monoclinic BaSrTiTe2Se2 (space group P21); HSE06 (remark: doubtful: the cell and its end members may not have kept one structure); energy of mixing from BaSrTiSe4 and BaSrTiTe4 in the P21/m structure 4.454 meV/atom
Ba2Sr2Ti2Te7Se (space group P1); r2SCAN (remark: doubtful: the cell and its end members may not have kept one structure); energy of mixing from BaSrTiSe4 and BaSrTiTe4 in the P21/m structure -2.101 meV/atom